Calculated properties

Calculations on intermetallic Sr7Au3 (No. 186) with r2SCAN+rVV10 yield an incompressibility of 24 GPa.